Calculated properties

Crystal; Space group; Case; Functional; Remark; Result
substitutional N at the O site in amorphous Ga2O3; -; O site, first coordination shell in the undefected structure: 3 Ga at 1.83, 1.93, 1.95 Å; HSE06; "a learned potential made the glass; not checked against measurements, and a related check on crystals missed; one site in one model"; "energy of the oxygen vacancy filling reaction with half a molecule of N2 (defect charge 0 unfilled and -1 filled, Fermi level at the conduction band minimum, negative if favoured) -1.41 eV; energy of the oxygen vacancy filling reaction with half a molecule of N2 (defect charge +2 unfilled and -1 filled, Fermi level at the conduction band minimum, negative if favoured) -2.54 eV"
clean Cu(111); -; "tetrakis(dimethylamido)zirconium adsorbed on a full inhibitor layer of acetylacetone (enol) (bound by Hacac → C5H7O2* + ½ H2; 2.7 per nm²), less one molecule per cell,, simulation cell cross-section 1.48 nm²"; transition-state theory on optB88-vdW//r2SCAN+rVV10; "not checked against measurements; the inhibitors move aside, over an unknown barrier; with estimated vibrations"; log10 of the rate coefficient for molecular desorption in s⁻¹ at 150 °C 11.8
clean Rh(111); -; "C atom (bonded to O and Co, and to 3 Rh of the surface; one of 2 alike) of intact adsorbed dicobalt hexacarbonyl tert-butylacetylene, coverage 1.01 × 10¹⁴ cm⁻²"; RPBE ΔSCF on r2SCAN+rVV10 geometries; "not checked against measurements; at best metastable, as a reacted form is lower"; core-level C 1s binding-energy shift (relative to C bonded to O and Co in gaseous CCTBA, after adding the adsorbate-free surface's work function) -2.45 eV
CuAl2; I4/mcm; self-supporting film (orientation (110), thickness 2.26 nm), 21 atomic layers, symmetric Al termination, as-cut d12 = 1.35 Å to the subsurface Al layer, T = 300 K, I ∥ [1-1-1]; PBEsol on rescaled r2SCAN geometries; not checked against measurements; "conductance per unit width in the ballistic limit 23.4 G₀/nm; ballistic conductance per unit cross-sectional area 0.801 ×10¹⁵ S/m²; ballistic conductance per unit area relative to bulk 0.815; σ/σ_bulk in the constant relaxation time approximation with τ = τ_bulk 0.633"
InGaZnO4 (amorphous, quench rate = 3 K/ps); -; "Zn atom (bonded to 4 O; to 5 O without the defect; 2.49 Å from the defect) at an O vacancy (charge 0; the missing O was bonded to 1 In, 1 Ga and 2 Zn; nearest metals Ga at 1.5 Å, Zn at 1.5 Å, In at 2.2 Å, Zn at 2.5 Å and Zn at 3.6 Å)"; r2SCAN; "such values missed their lab check; a learned potential made the glass"; "⁶⁷Zn quadrupole coupling constant (C_Q) 18.9 MHz; η (EFG) 0.72"
rock salt Ga0.75Sc0.25N with Gd on 2.08% of the cation sites; -; stress-free, one quasi-random Ga35Sc12GdN48 cell; HSE06 on r2SCAN+rVV10 geometries; the same calculation in r2SCAN+rVV10 missed its lab check; ΔE relative to wurtzite 527.9 meV per formula unit
one Ar atom on suspended graphene with a hexagonal hexavacancy whose 6 edge carbons are substituted with O; -; -; r2SCAN+rVV10; r2SCAN+rVV10 missed its lab check on the few such cases measured; "permeation TS energy (gas-phase reference) 0.33 eV; energy of physisorption (negative if energetically favourable) -0.124 eV; ΔE‡ for passage through the sheet from the physisorption well 0.45 eV"
gaseous Si2; -; name: disilicon; ωB97X-D3(BJ); -; "Hirshfeld charge on each Si atom 0.00 e; Hirshfeld atomic spin population of each Si 1"
amorphous In-Ga-Zn-O (In:Ga:Zn = 1:3:2); -; "O atom (bonded to 2 In and 2 Ga; 3.96 Å from the defect) at an O vacancy (charge 0; the missing O was bonded to 2 Ga and 1 Zn; nearest metals Ga at 1.5 Å, Ga at 1.8 Å, Zn at 2.7 Å, Ga at 3.4 Å and Zn at 3.5 Å)"; HSE06 on r2SCAN geometries; "such values missed their lab check; a learned potential made the glass"; ¹⁷O QCC (C_Q) 2.59 MHz
precomplex for the vapor-phase conversion of HfI4 and Si(OH)(NH2)3 into Hf(OSi(NH2)3)I3 and HI; -; "singlet; second reactant: a molecular model of a silanol on nitride; surface modeled: silicon nitride"; PW6B95-D3(BJ)//ωB97X-D3(BJ); not checked against measurements; relative enthalpy ΔH at 298 K (isolated reactants taken as zero) -139.0 kJ mol⁻¹
amorphous In-Ga-Zn-O (In:Ga:Zn = 2:1:1); -; "In atom (with a share of the trapped electrons; neighbours O at 2.16, 2.27, 2.35 and 2.45 Å; nearest metal In at 2.91 Å; 2.9 Å from the defect) at interstitial H (charge -1; as a hydroxyl; nearest metals Zn at 2.4 Å, Ga at 2.9 Å, In at 2.9 Å, In at 2.9 Å and In at 3.0 Å)"; r2SCAN ΔSCF; "not checked against measurements; a learned potential made the glass; it may ionize in a larger cell; metals trap two of the electrons, and in HSE06 such forms are almost never as stable as charge +1; without the cell's charged background, about 0.2 eV higher per unit of positive charge"; In 3d core-level shift (CLS) from the mean In binding energy in the pristine film -0.31 eV
clean Mo(110); -; "MoOF4 adsorbed on a full inhibitor layer of butanethiol (bound by BuSH → C4H9S* + ½ H2; 5.9 per nm²), simulation cell cross-section 1.54 nm²"; r2SCAN+rVV10; "not checked against measurements; it binds more strongly between the inhibitors; the adsorbed precursor is ionized, so this holds only at about one per cell"; molecular adsorption energy, E(surface + molecule) − E(surface) − E(molecule) -1.28 eV
isolated system of one neutral bromine atom and one neutral cadmium atom; -; lowest state found, V(r)/(Z_1Z_2e²/4πε_0r); scalar-relativistic r2SCAN; not checked against measurements; "Coulomb screening function at an internuclear distance of 0.7 Å 0.0239; Coulomb screening function at an internuclear distance of 0.8 Å 0.0168; Coulomb screening function at an internuclear distance of 0.9 Å 0.0115; Coulomb screening function at an internuclear distance of 1 Å 0.00791; Coulomb screening function at an internuclear distance of 1.1 Å 0.00547; Coulomb screening function at an internuclear distance of 1.2 Å 0.00383"
NH2/NH-terminated amorphous Si3N4 (4.3 NH2/nm², 4.3 NH/nm²); -; methoxytrimethylsilane adsorbed, simulation cell cross-section 1.16 nm²; HSE06-D3(BJ)//r2SCAN+rVV10; "not checked against measurements; one patch of a glass that a learned potential made; the slab has a lower form"; molecular adsorption energy, E(surface + molecule) − E(surface) − E(molecule) -0.78 eV
ZrN; Fm-3m; zinc incorporated on the zirconium sublattice (Zn_{Zr}), rich limits from the elemental reference phases or the onset of spontaneous vacancy formation, neglecting secondary compound phases; RPBE on r2SCAN geometries; not checked against measurements; "solution energy of Zn under Zr-rich conditions, relative to bulk Zn 3.19 eV; solution energy of Zn under N-rich conditions, relative to bulk Zn 1.22 eV"
otherwise adsorbate-free Ge(001)-(2×1) capped by one monolayer of Si; -; reaction H* + H* → H2(g) (recombinative desorption) at neighbouring atoms of two dimers in one row (Si-H and Si-H), periodic surface cell, 2.56 nm²; HSE06-D3(BJ)//r2SCAN+rVV10; "not checked against measurements; a bare dimer is flat rather than buckled in some state; a state with two lone dangling bonds may have a lower, spin-polarized form; includes a rearrangement after desorption"; desorption energy of the volatile product -0.18 eV
reaction SiH3N(CH3)2* → SiH2N(CH3)2* + H* on Ni-terminated δ-Ni2Si(100) (axes b < a < c) precovered with 1.3 iPr-amd per nm²; -; 1.57 nm² cell, iPr-amd: N,N'-diisopropylacetamidinate; r2SCAN+rVV10//rev-vdW-DF2; "the same calculation in rev-vdW-DF2 missed its lab check on clean surfaces' barriers; the layer rearranges into a higher form than its reference, and a lower one may exist; the clean surface's cell may differ in width"; ETS(covered) − ETS(clean), both relative to the gas phase 0.61 eV
peroxide defect (q = +2) formed by hole self-trapping in amorphous In-Ga oxide with In:Ga = 1:1; -; -; HISS; "a learned potential made the glass; not checked against measurements, and a related check on crystals missed"; "SD of ε(+2/0) over sites at the valence band top 0.29 eV; site-to-site standard deviation of the +2/0 thermodynamic transition level measured from the valence band maximum (sites at the valence band edge) 0.23 eV"
Rh(PF3)4(ads) → Rh(PF3)3(ads) + PF3(ads) on mixed-terminated (Al/Rh) RhAl(110); -; -; RPBE//rev-vdW-DF2; this method puts whole depositions too far uphill; reaction energy with each species adsorbed separately -2.27 eV
hydroxylated wurtzite ZnO(0001), with 5.6 bridging OH per nm²; -; reaction O-H* + ZnEt2 → O-ZnEt* + C2H6 (first ligand exchange), 1.08 nm² cell; rev-vdW-DF2//r2SCAN+rVV10; "r2SCAN+rVV10 missed its lab check on barriers; a barrierless path may exist; a higher saddle may lie on the way; the polar slab has an unscreened field"; "activation barrier from an intermediate 0.98 eV; ΔE‡ measured from the infinitely separated reactants -0.62 eV; ΔE‡_rev (adsorbed products) 1.00 eV"
monoclinic ZrO2; P21/c; helium interstitial migration, path: the lowest for long-range travel within one plane, charge 0; PBEsol; not checked against measurements; "lowest principal value of the elastic dipole difference, saddle point minus orientation-averaged ground state (positive = expansive) 0.8 eV; intermediate principal value of the saddle-point elastic dipole tensor relative to the orientation-averaged ground state (positive = expansive) 6.4 eV; ΔP_max, largest principal elastic dipole of the transition state after subtracting the orientation-averaged ground-state dipole (positive for dilatation of the crystal) 9.3 eV"
methylated a-SiO2 (SiOCH model) with 2.8 Si-CH3 and 1.4 OH per nm²; -; reaction HCOOH → CH2O2(CH3)* (in which the surface's Si-C bond parts, with what it took from the surface in brackets), 1.45 nm² periodic slab, gas held at 10 Pa; transition-state theory on r2SCAN+rVV10; "this method missed its lab check on sticking probabilities; one patch of a glass that a learned potential made; the slab may have a lower form; with estimated vibrations"; "log10 of the net rate per site in s⁻¹ at 150 °C, for this reaction in the absence of competing ones -29.1; log10 of the net rate per site in s⁻¹ at 250 °C, for this reaction in the absence of competing ones -23.8; log10 of the net rate per site in s⁻¹ at 350 °C, for this reaction in the absence of competing ones -20.1; log10 of the net rate per site in s⁻¹ at 450 °C, for this reaction in the absence of competing ones -17.4"
a free-standing (110) film of 6 cation layers cut from tetragonal (P42/nmc) HfO2; -; indexed on a 3.6 × 3.6 × 5.2 Å cell, with 1 × (O added as a peroxide) on each face per 26 Å² cell; one-shot HSE06 on r2SCAN+rVV10 orbitals and geometries; "not checked against measurements; it may have no barrier to the lower form; only metastable; the k-mesh can miss a band edge"; electron affinity from the bulk CBM, averaged over both surfaces 2.37 eV
TiSi2; Cmcm; 0.2 atomic percent excess silicon; PBEsol + dilute-defect thermodynamics; "the same calculation in r2SCAN missed its lab check on diffusion in compounds; a lower path may exist"; "Ea,eff for V_Ti-mediated diffusion along [001] at 300 °C (formation + migration) 4.10 eV; Q2V,eff (∥ c, 300 °C), E_f,2V + Em,2V 3.85 eV; Q_eff (Ti interstitial, ∥ c, 300 °C), formation plus migration 8.08 eV"
silicon (100) surface in the 2×1 reconstruction with one hydrogen atom at each end of every dimer; -; "etch step (*Si)2(*SiH)SnF + HF(g) → (*Si)2SnF2 + *SiH2 (HF breaking the Sn-Si dimer bond; Sn in place of the reacting Si atom), supercell cross-section 1.18 nm²"; rev-vdW-DF2//r2SCAN+rVV10; not checked against measurements; "adsorption energy of the pre-reaction complex (negative if exothermic) -0.59 eV; product energy relative to the separated reactants -0.49 eV"
TiAl; P4/mmm; interstitial carbon atom (C_{i}), C in its ground-state site, adjacent to 2 Al and 4 Ti, diamond as the carbon reference state; PBEsol on rescaled r2SCAN geometries; "not checked against measurements; run without spin, though r2SCAN would give the crystal moments"; solution energy without ZPE correction -0.76 eV
interstitial H near the amorphous-SiO2-on-amorphous-InGaZnO4 interface (model 2); -; host a-InGaZnO4, depth from interface 2: 0.8 Å, bonded neighbors: 1 O at q = +1, 1 Ga and 1 In at q = -1; HSE06; "one site in one model; one charge is only metastable; the glass itself may hold the carrier; its depth differs with its charge; this method missed its lab check; includes rebonding"; ΔQ (+1/-1) 10.2 amu^½ Å
gas-phase reaction HfCl2(NMe2)2 → HfCl(NMe2)2 + Cl; -; -; PBE0-D3(BJ); not checked against measurements; "bond dissociation enthalpy at 298 K 521.5 kJ mol⁻¹; ΔrS(298 K, 1 bar) 132 J/(mol K)"
zinc-blende InP; -; silicon incorporated on the indium sublattice (Si_{In}), charge +1, atom: P with 1 Si at 2.30 Å and 3 In at 2.62 to 2.63 Å, 2.3 Å from the defect; r2SCAN; -; "ground-state Bader charge of P -1.04 e; Δq_Bader(P) relative to the pristine bulk -0.22 e"
gaseous CH3CH(CH3)CH3; -; 10 Pa in 100 Pa N2; unimolecular rate theory on ωB97M(2)//PBE0-D3(BJ); "the same calculation in ωB97M-V missed its lab check on main-group rates; faster routes may be missing"; "log k upper limit (base 10, k in s⁻¹) for total one-step unimolecular decomposition at 100 °C -32.5; log k upper limit (base 10, k in s⁻¹) for total one-step unimolecular decomposition at 200 °C -21.4; log k upper limit (base 10, k in s⁻¹) for total one-step unimolecular decomposition at 300 °C -14.2; log k upper limit (base 10, k in s⁻¹) for total one-step unimolecular decomposition at 400 °C -9.2; temperature where the upper bound to the summed rate of one-step unimolecular decomposition pathways equals 0.01 s⁻¹ 625 °C"
dissociative ionization of gaseous CrO2(NH2)2 to CrO2(NH2)⁺ + NH2 + 2e⁻ by electron impact; -; -; PBE0-D3(BJ)//ωB97X-D3(BJ); "not checked against measurements; a structure keeps a stray imaginary mode"; thermodynamic threshold (T = 0 K) 12.27 eV
C on Se's site in free-standing monolayer 1T-SnSe2; -; -; HSE06; "depends on the cell's size; the same atoms are lower as another defect; a lower bound, as the guest's own compounds aren't counted; not checked against measurements"; "neutral formation energy, Sn-rich, with C from graphite 4.00 eV; neutral formation energy, Se-rich, with C from graphite 4.60 eV"